Simulation summary

| Compound | Symmetry | System | Theory | Remark | log10 of the oxygen solubility (atoms per host atom) at 100 °C | log10 of the oxygen solubility (atoms per host atom) at 400 °C | log10 of the oxygen solubility (atoms per host atom) at 800 °C |
|---|---|---|---|---|---|---|---|
| B2 Nb1 | P6/mmm | interstitial O, under 1 bar each of H2O and H2, if no compound forms | r²SCAN | not checked against measurements; the real crystal is probably full of vacancies, unlike this ideal one | -56.2 | -32.1 | -20.8 |
| Re | P63/mmc | interstitial O, under 1 bar each of H2O and H2, if no compound forms | r²SCAN | this method missed its lab check on heats of solution | -34.0 | -19.8 | -13.2 |